First-principles data

Formula; Space group; System; Method; Calculated height of the onset of absorption above the band gap with spin-orbit coupling [eV]; Refractive index at 589 nm with spin-orbit coupling; Birefringence at 589 nm with spin-orbit coupling
Au3Rb4Br; Im-3m; gap: G0W0, wavelength: 589, thickness: 500; an independent-particle absorption spectrum with spin-orbit coupling (r2SCAN, with G0W0's shift); 0.04; 2.24; 0.000
epsilon-GaSe; -; gap: HSE06, wavelength: 589, thickness: 500; an independent-particle absorption spectrum with spin-orbit coupling (r2SCAN, with HSE06's shift); 0.26; 2.89; 0.012